{"compound": "single gas-phase pair of neutral C and Si atoms", "system": "for the lowest-energy unrestricted determinant found", "method": "scalar-relativistic r²SCAN", "N↑ − N↓ at 0.7 Å separation": 0.00, "N↑ − N↓ at 0.8 Å separation": 0.00, "N↑ − N↓ at 0.9 Å separation": 0.00, "N↑ − N↓ at 1 Å separation": 0.00, "N↑ − N↓ at 1.1 Å separation": 0.00, "N↑ − N↓ at 1.4 Å separation": 2}
{"compound": "bare TiN(100)", "system": "Hf atom (in C9H24HfN3; bonded to 3 N, and to N of the surface) of the adsorbed product of the step Hf(NEtMe)4 → Hf(NEtMe)3* + NEtMe*, coverage 0.86 per nm²", "method": "r²SCAN ΔSCF on r²SCAN+rVV10 geometries", "remark": "not checked against measurements; the product may have lower forms; less sure for a transition metal in a compound", "core-level Hf 4f7/2 binding-energy shift (relative to Hf bonded to 4 N in gaseous Hf(NEtMe)4, after adding the adsorbate-free surface's work function) [eV]": -1.66, "initial-state part of the Hf 4f7/2 shift (relative to Hf bonded to 4 N in gaseous Hf(NEtMe)4, after adding the adsorbate-free surface's work function) [eV]": 0.87, "final-state (screening) part of the Hf 4f7/2 shift (relative to Hf bonded to 4 N in gaseous Hf(NEtMe)4, after adding the adsorbate-free surface's work function) [eV]": -2.53}
{"compound": "sinoite (N2OSi2)", "system": "antisite O on the N sublattice adjacent to a Si-site vacancy, in the q = -1 charge state", "method": "r²SCAN", "remark": "such values missed their lab check", "initial-state N 1s core-level binding energy shift relative to the pristine crystal for an atom 3.3 Å from the defect center [eV]": 0.52, "initial-state N 1s core-level binding energy shift relative to the pristine crystal for an atom 3.9 Å from the defect center [eV]": -0.88, "initial-state N 1s core-level binding energy shift relative to the pristine crystal for an atom 4.0 Å from the defect center [eV]": -0.89, "initial-state O 1s BE shift vs. the perfect crystal (avg. of 2 atoms, 4.5 Å from defect center) [eV]": -0.38, "initial-state N 1s core-level binding energy shift relative to the pristine crystal for an atom 4.6 Å from the defect center [eV]": -0.30, "initial-state N 1s core-level binding energy shift relative to the pristine crystal for an atom 5.0 Å from the defect center [eV]": -0.39}
{"compound": "reaction Cu(CF3C(O)CC(CF3)O)(hfac)* → Cu(hfac)* + CF3C(O)CC(CF3)O* on Cu(111)", "system": "hfac: hexafluoroacetylacetonate", "method": "r²SCAN+rVV10//rev-vdW-DF2", "remark": "the same calculation in rev-vdW-DF2 missed its lab check; the saddle has no imaginary mode on a rigid slab", "activation energy from the adsorbed reactant [eV]": 0.17}
{"compound": "gaseous LaCl", "method": "r²SCAN-D4//PBE0-D3(BJ)", "remark": "a ground state's spin is unsure", "singlet → triplet spin-state energy ΔE [kJ mol⁻¹]": -2.8}
{"compound": "an adlayer of TiCp on Si-terminated C49-TiSi2(021) (axes a < c < b)", "system": "1.9 nm² cell", "method": "rev-vdW-DF2", "remark": "not checked against measurements", "E_f per adsorbate at 3.7 nm⁻² (average, referenced to Ti(s), CH4(g) and H2(g)) [eV]": 3.55, "E_f per adsorbate at 4.2 nm⁻² (average, referenced to Ti(s), CH4(g) and H2(g)) [eV]": 3.76}
{"compound": "Pt", "space_group": "Fm-3m", "system": "selenium replacing platinum at the intrinsic stacking fault on the (111) plane", "method": "PBEsol on r²SCAN geometries", "remark": "not checked against measurements; a lower structure may be missing; may be too low, as whole planes slid", "segregation energy at the site closest to the fault plane (negative = bound) [eV]": -0.503}
{"compound": "gas-phase reaction HCl + Si(NH2)(OSiH3)3 → NH3 + SiCl(OSiH3)3", "system": "second reactant: a molecular model of an amino group on oxide; surface modeled: silicon oxynitride", "method": "r²SCAN-D4//ωB97X-D3(BJ)", "remark": "not checked against measurements", "activation enthalpy ΔH‡ at 298 K for the singlet pathway from isolated reactants [kJ mol⁻¹]": -0.7}
{"compound": "interstitial H near the interface of nitrided SiO2 on 4H-SiC(11-20)", "system": "1.5 Å into the 4H-SiC from interface 2, bonded to 1 N at charge +1, bonded to 2 Si at charge -1", "method": "r²SCAN", "remark": "one site in one model; shallow levels aren't counted; its depth differs with its charge", "stable charge state at the VBM of 4H-SiC [e]": 1, "defect charge state with the Fermi level at the conduction band edge of 4H-SiC [e]": -1}
{"compound": "gas-phase dissociative ionization e⁻ + SnMe3(CH2Ph) → SnMe3⁺ + CH2Ph + 2 e⁻", "method": "ωB97M-V//ωB97X-D3(BJ)", "remark": "not checked against measurements", "thermochemical threshold at 0 K [eV]": 8.85}
{"compound": "gas-phase reaction GaMe3 + H2O → GaMe2(OH) + CH4", "method": "transition-state theory on r²SCAN-D4//PBE0-D3(BJ)", "remark": "not checked against measurements; the barrier from the reactants' complex may be much higher", "log10 of the pseudo-first-order rate coefficient (s⁻¹) at 200 °C under 100 Pa of the co-reactant": -0.5, "log10 of the pseudo-first-order rate coefficient (s⁻¹) at 300 °C under 100 Pa of the co-reactant": 0.1, "log10 of the pseudo-first-order rate coefficient (s⁻¹) at 400 °C under 100 Pa of the co-reactant": 0.6}
{"compound": "low quartz (O2Si)", "system": "O-site vacancy, charge +1, spin 1/2, about C1 symmetry, nucleus: O with 2 Si at 1.61 Å, 4.2 Å from the atom with the most spin, mean of 2 alike", "method": "HSE", "remark": "this charge is never the stable one", "isotropic part of the ¹⁷O hyperfine tensor [MHz]": -3.59, "¹⁷O axial hyperfine parameter b with A∥ = a + 2b [MHz]": -0.36, "¹⁷O nuclear quadrupole coupling e²Qq/h [MHz]": -5.37, "η": 0.21, "N↑ − N↓ in the atom's Voronoi cell [electrons]": 0.002, "l = 1 component of the spin population in the atom's PAW sphere [electrons]": 0.001}
{"compound": "amorphous HfO2 film surface with an areal OH density of 6.7/nm²", "system": "reaction O-[C5H13O2Si]* + HfCp(NMe2)3 → O-Hf(C5H5)(NMe2)2* + [C5H13O2Si]NMe2* (HfCp(NMe2)3 = (cyclopentadienyl)tris(dimethylamido)hafnium) at a full inhibitor layer of trimethoxy(propyl)silane (bound by Si(nPr)(OMe)3 + H* → SiC5H13O2* + CH4O; 2.5 per nm²), less one molecule per cell,, slab cell with a surface area of 1.19 nm²", "method": "ωB97M-V//r²SCAN+rVV10", "remark": "not checked against measurements; a higher saddle may lie on the way; an unconfirmed saddle; one patch of a glass that a learned potential made", "transition-state energy relative to the separated reactants [eV]": 0.68, "Ea from the adsorbed state [eV]": 1.87}
{"compound": "Ni2Si", "space_group": "Pnma", "system": "(111) slab, outer planes as cut: Ni/Si/Si/Ni2 at depths of 0.0/0.6/0.8/1.0 Å, axes: 5.0 × 3.7 × 7.0 Å", "method": "rev-vdW-DF2", "remark": "not checked against measurements", "γ_surf (at mid-range chemical potentials) [J m-2]": 2.1, "γ_surf (Si-poor limit) [J m-2]": 2.3, "γ_surf (Si-rich limit) [J m-2]": 2.0}
{"compound": "α-Al2O3", "system": "C substitutional on O adjacent to a Ga substitutional on Al, charge -1, C1 symmetry, local vibrational mode: the only one", "method": "RPBE at r²SCAN's lattice", "remark": "its lab check passed, but had no case like this", "harmonic vibrational frequency [cm⁻¹]": 974}
{"compound": "gas-phase dissociation AlHMeCl → AlHCl + CH3", "method": "ωB97M-V//ωB97X-D3(BJ)", "remark": "not checked against measurements", "D_0 [eV]": 3.61}